Relaxed structures from a DFT study of the gas-phase oxidative addition IrCp + H2O → IrHCp(OH)

They can include metastable forms and fragments. Learned potentials proposed many of the starting structures.

A free molecule (5 C, 7 H, 1 Ir and 1 O atoms, singlet), relaxed in ωB97X-D3(BJ):
14
pbc="F F F"
Ir 0.823 0.163 0.421
C -1.042 0.946 -0.566
H -1.273 2.004 -0.687
C -0.186 0.159 -1.446
H 0.268 0.514 -2.371
C -0.144 -1.182 -0.957
H 0.379 -2.022 -1.411
C -0.815 -1.181 0.304
H -0.931 -2.039 0.965
C -1.426 0.129 0.502
H -2.013 0.43 1.369
H 2.262 -0.546 0.395
O 1.586 1.414 1.654
H 2.511 1.208 1.829
